Q: What does DFT-PBEsol give for BaGeS2O8 in R-3m, rhombohedral (remark: doubtful)?
A: The electron effective mass m* is 1.25 m_e.

Q: What does PET-MAD-S 1.6 (machine-learned potential) give for RaSr2PdO5 in Immm, orthorhombic (-1.6% axial strain in the [010] direction)?
A: The mean atomic volume is 15.4 Å^3/atom.

Task: estimate the MACE-MPA-0 (machine-learned potential) result for Ti6Zn2C in Fm-3m, cubic.
Answer: formation enthalpy -0.32 eV atom⁻¹

Q: What does SevenNet-0+D3(BJ) (machine-learned potential) give for CaS2C2O6Br6 in R-3?
A: The B_0 is 19 GPa.

Q: What does rev-vdW-DF2 give for Pt5Se8Te2 in P3m1?
A: The mean atomic volume is 21.4 Å^3/atom.

Q: What does hybrid DFT (HSE06) give for In2Ga3P5 in Cm, monoclinic?
A: The formation enthalpy is -0.42 eV atom⁻¹.

Task: estimate the hybrid DFT (HSE06) result for TaIn2 in P6_222, hexagonal.
Answer: mean atomic volume 20.8 Å^3/atom

Q: What does WC+SOC give for SrIn2CdCl6 in R3, rhombohedral (at the lattice parameters of CaIn2CdCl6)?
A: The computed smallest direct gap is 3.296 eV.

Q: What does DFT (r2SCAN) give for Hf3Zr3GeSi2 in P-62m, hexagonal?
A: The mean atomic volume is 19.6 Å^3/atom.

Q: What does revTPSS give for SeO2 in C2/c?
A: The electron effective mass m* is 0.67 m_e.

Task: estimate the hybrid DFT (HSE06) result for MgZnHg4Te6 in Cm.
Answer: mean atomic volume 33.9 Å^3/atom

Q: What does DFT (r2SCAN) give for TiPdHg2 in P4/mmm, tetragonal (remark: not the ground state)?
A: The volumetric mass density is 12.41 g/cm3, the mean nearest-neighbor separation is 2.965 Å, the lattice constant a is 4.193 Å, the c lattice constant is 4.229 Å and the mean distance d_avg of the 12 nearest atoms from the Ti site is 2.973 Å.